Simulation summary

- Mg4Ga5Al2 (P2/m, monoclinic): r²SCAN elastic stiffness constant C46 0.2 GPa